the gas-phase protolysis Mo(CH2CHCH2)4 + HCOOH → Mo(CH2CHCH2)3(HCOO) + CH3CHCH2 was studied in PBE0-D3(BJ)//ωB97X-D3(BJ) (remark: the same calculation in ωB97M-V missed its lab check on transition metals' reaction enthalpies), where its enthalpy change from reactants to products at 298 K equals -78.7 kJ mol⁻¹. Within harmonic transition-state theory on rev-vdW-DF2, the Rh(acac)(CO)2* → Rh(acac)(CO)* + CO* step on rhodium (211) bearing 11.2 H per nm² (1.78 nm² cell, acac: acetylacetonate) (remark: this method missed its lab check on clean surfaces' barriers; may be too fast, as any rise to the separated fragments isn't counted) is found to have a decadic logarithm of the forward rate coefficient in s⁻¹ at 200 °C of 11.6, a decadic logarithm of the forward rate coefficient in s⁻¹ at 300 °C of 11.9, a decadic logarithm of the forward rate coefficient in s⁻¹ at 400 °C of 12.0 and a log10 of the reactive sticking coefficient at 300 °C, neglecting site blocking by the layer of 0.0. The band of the antisymmetric Si-C stretch of C bonded to four Si (mixed with the rock of SiH2 bonded to C and Cl; the higher in wavenumber of 2 such; one mode per cell) at the reacting site after the step SiH2Cl2(g) → SiH2Cl* + Cl* (at the two atoms of one dimer (bare Si and bare C)) on Si(001)-(2×1) surface terminated with hydrogen except at the reaction site (computational cell 2.4 nm² in area) was studied in r2SCAN+rVV10 (remark: not checked against measurements; the product may have lower forms), where its integrated IR absorption intensity per cell, polarised along the surface normal equals 0.1 km/mol. the aqueous conversion of [Ca(C6H4O2)(OH)(H2O)5]⁻ (distorted dodecahedral, singlet, ligand bound by 2 phenolic O) to [Ca(C6H4O2)(OH)(H2O)4]⁻ (capped trigonal prismatic, singlet, ligand bound by 2 phenolic O) (balanced by liquid water; ligand, in any protonation state: catecholate) was studied in ωB97M-V/SMD//B3LYP-D4 with no outer waters (remark: not checked against measurements), where its standard ΔG at 25 °C equals 1.7 kJ mol⁻¹. Within r²SCAN, Ta substituted at the Ti position in non-crystalline Ti38B25N37 (average over sites) (remark: a learned potential made the glass) is found to have a Ta Bader charge of 1.80 e, a Bader volume of Ta of 12.5 Å3, a magnetic moment of the tantalum atom, m(Ta) of 0 μB and a nearest-neighbor distance of Ta of 2.04 Å. Within HSE06-D3//r2SCAN+rVV10, PH3(ads) on bare α-phase Al2O3(1-102) (intact molecule, surface coverage 0.82 nm^-2) (remark: not checked against measurements) is found to have an adsorption energy, negative when adsorption is favourable of -1.00 eV. Within r2SCAN ΔSCF on r2SCAN+rVV10 geometries, a surface Pt atom (bonded to 9 Pt, and to F of the adsorbate; level with the adsorbate-free surface's top heavy atom) beside the adsorbed product of the step MoF6 → MoF5* + F* on bare Pt(111) (coverage 0.94 per nm²) (remark: its lab check passed, but had no case like this; the program warned about the relaxation's electronic state; the product may have lower forms) is found to have a binding energy of the Pt 4f7/2 photoemission line (zero at the Fermi level, calibrated using one measured line) of 71.51 eV, a Pt 4f7/2 CLS relative to the substrate component of 0.45 eV, a Pt 4f7/2 initial-state shift vs. the substrate line of 0.36 eV and a relaxation contribution to the Pt 4f7/2 chemical shift with respect to the substrate peak of 0.09 eV. The Be–Ge complex (Be_Al–Ge_Al) in wurtzite AlN (P63mc, #186) (ground-state configuration in each charge state) was studied in DD-r2SCAN (remark: the pair may not be bound; not checked against measurements), where its relaxation volume ΔV_rel of the -2 charge state, Fermi energy at the valence band edge equals 5.5 Å3, its relaxation volume ΔV_rel of the -2 charge state, Fermi energy at the conduction band edge equals -8.5 Å3, its ∂E^f/∂ε_biax, (001) plane, tensile ε > 0, q = -2, E_F = VBM equals -176 meV/% and its ∂E_form/∂ε for [100] uniaxial loading with free lateral relaxation, tensile strain positive, charge -2, Fermi energy at the VBM equals -63 meV/%. Within B2GP-PLYP-D3(BJ)//ωB97X-D3(BJ), the gas-phase dissociation V(NtBu)Cl3 → VCl3 + NtBu (remark: not checked against measurements; the double hybrid and the other functionals disagree) is found to have a ΔE_diss(0 K) of 5.24 eV. The Be–N complex (Be_B–N_B) in hexagonal BN (defect charge +1, lattice constants taken from experiment) was studied in r²SCAN, where its net atomic charge from Bader analysis for one N atom 2.7 Å from the center of the defect equals -2.25 e, its 3-atom average of the B net atomic charge (Bader) at 3.3 Å from the defect center equals 2.22 e, its net atomic charge from Bader analysis for one B atom 3.4 Å from the center of the defect equals 2.23 e, its 2-atom average of the B net atomic charge (Bader) at 3.8 Å from the defect center equals 2.22 e and its net atomic charge from Bader analysis for one N atom 4.0 Å from the center of the defect equals -2.21 e. a parallel bilayer of GaS in AbbA BccB stacking (under a vertical pressure of 1 GPa, sites lettered from the bottom, anions in capitals) was studied in DFT-LDA (remark: not checked against measurements), where its vertical distance between the nearest atomic planes of adjacent layers equals 2.858 Å, its electrostatic potential offset between vacuum plateaus (top minus bottom) equals -32.5 mV, its in-plane rigid-layer mode frequency equals 21.5 1/cm, its layer-breathing phonon frequency with the layers treated as rigid equals 38.5 1/cm and its average electrostatic potential at the top-layer atoms relative to the bottom-layer atoms equals -33.5 mV. Within ωB97M-V//ωB97X-D3(BJ), the gas-phase ion-pair formation e⁻ + Ge(NMe2) → Ge⁻ + NMe2⁺ (rearranged) + e⁻ (remark: not checked against measurements) is found to have a 0 K thermochemical threshold energy of 7.73 eV.